- MgBe2TeO6 (C2/c): r2SCAN mean Bader charge on magnesium atoms 1.76 e, mean Bader charge on beryllium atoms 1.76 e, mean Bader charge on tellurium atoms 3.43 e, mean Bader charge on oxygen atoms -1.45 e
- KSi2N3 (Cmc21): r2SCAN mean Bader charge on potassium atoms 0.77 e, mean Bader charge on silicon atoms 3.17 e, mean Bader charge on nitrogen atoms -2.37 e
- C₁₅H₁₀ClNO (P1̄): r2SCAN+rVV10 mean Bader charge on carbon atoms 0.05 e, mean Bader charge on hydrogen atoms 0.08 e, mean Bader charge on oxygen atoms -0.79 e, mean Bader charge on nitrogen atoms -0.58 e, mean Bader charge on chlorine atoms -0.26 e
- PdPtTe3 (R-3m): r2SCAN+rVV10 mean Bader charge on palladium atoms -0.17 e, mean Bader charge on platinum atoms -0.46 e, mean Bader charge on tellurium atoms 0.21 e
- thallium lead neptunium iodide (Tl₂PbNpI₈) (P2/m): r2SCAN+U mean Bader charge on thallium atoms 0.62 e, mean Bader charge on lead atoms 1.05 e, mean Bader charge on neptunium atoms 1.94 e, mean Bader charge on iodine atoms -0.53 e
- CmTa₂O₇ (C2/m): r2SCAN average Bader charge of Cm 2.37 e, mean Bader charge on tantalum atoms 3.04 e, mean Bader charge on oxygen atoms -1.21 e
- Rb6ZnCoO5 (Cm): r2SCAN+U mean Bader charge on rubidium atoms 0.80 e, mean Bader charge on zinc atoms 1.05 e, mean Bader charge on cobalt atoms 1.01 e, mean Bader charge on oxygen atoms -1.37 e
- Zr2Fe (Pnma): r2SCAN mean Bader charge on zirconium atoms 0.97 e, mean Bader charge on iron atoms -1.94 e
- zinc manganese oxide (ZnMn₁₁O₁₆) (C222): r2SCAN+U mean Bader charge on zinc atoms 1.34 e, mean Bader charge on manganese atoms 1.73 e, mean Bader charge on oxygen atoms -1.27 e
- cesium lithium protactinium selenide (Cs₂Li₂PaSe₄) (C2/m): r2SCAN+rVV10 mean Bader charge on cesium atoms 0.78 e, mean Bader charge on lithium atoms 0.87 e, mean Bader charge on protactinium atoms 2.11 e, mean Bader charge on selenium atoms -1.35 e
- yttrium gold germanide (Y₂AuGe₂) (P4/mbm): r2SCAN mean Bader charge on yttrium atoms 1.64 e, mean Bader charge on gold atoms -1.16 e, mean Bader charge on germanium atoms -1.06 e
- scandium iron ruthenium carbide (ScFeRu₂C) (P4/mmm): r2SCAN mean Bader charge on scandium atoms 1.59 e, mean Bader charge on iron atoms 0.41 e, mean Bader charge on ruthenium atoms -0.40 e, mean Bader charge on carbon atoms -1.19 e